Simulation summary

[PW91] K₂NiO₂ (I4/mmm), -3.6% biaxial strain in the (001) plane, other dimensions held: largest single-site spin moment (m_max) = 1.261 μ_B, strain energy Es = 12.01 meV/atom, half-trace of the in-plane stress tensor (compression negative) = -2.902 GPa
[HSE03] cubic SrRuO₃ (Pm-3m) (remark: not the ground state): largest single-site spin moment (m_max) = 1.378 μ_B [lab value: SrRuO3 (perovskite, Pnma): ordered moment 1.4 μB (for Ru, neutron diffraction)]
[DFT (r2SCAN)] colquiriite-type LiCaCrF₆, spins alternating (0001) planes: largest single-site spin moment (m_max) = 2.846 μ_B, total energy with respect to the ferromagnetically initialized calculation = 0.00 meV per Cr atom
[DFT-LDA] RbFeF₃ (Pm-3m) (remark: not the ground state): largest single-site spin moment (m_max) = 3.688 μ_B [lab value: ordered moment 4.6 μB (for Fe)]
[DFT (r2SCAN)] Ca₃MnSi₂O₈ (C2/c): largest single-site spin moment (m_max) = 4.560 μ_B
[DFT (PBEsol)] KEuPt₂As₂ (P-3m1): largest single-site spin moment (m_max) = 6.399 μ_B
[PBE+U] CaAlVO₅ (P3₁21): largest single-site spin moment (m_max) = 0.000 μ_B
[DFT (r2SCAN)] Co₃Zn₂O₈ (P6₃mc), +0.5% biaxial strain in the (0001) plane: largest single-site spin moment (m_max) = 0.687 μ_B, strain energy Es = 0.511 meV/atom, half-trace of the in-plane stress tensor (compression negative) = 1.798 GPa
[DFT (r2SCAN)] Rb₂NiZn₃F₁₀ (P-1): largest single-site spin moment (m_max) = 1.760 μ_B
[DFT (PBEsol)] CoNi₃O₄ (P2/m): largest single-site spin moment (m_max) = 2.293 μ_B
[DFT (PBEsol)] MgCoO2 (P3m1) (remark: not the ground state): largest single-site spin moment (m_max) = 2.489 μ_B
[PBE+U] Gd₃Ni₆Ga₂ (Im-3m): largest single-site spin moment (m_max) = 6.960 μ_B
[DFT (r2SCAN)] Na₂MnCl₄ (Pbam): largest single-site spin moment (m_max) = 4.444 μ_B
[DFT (r2SCAN)] Fe₃Ta₄O₁₃ (Cm): largest single-site spin moment (m_max) = 3.560 μ_B
[DFT (r2SCAN)] BaSrCo₂F₈ (P2₁/m): largest single-site spin moment (m_max) = 2.740 μ_B
[DFT (r2SCAN)] Ba₂SrCr₂O₇ (I4/mmm): largest single-site spin moment (m_max) = 2.080 μ_B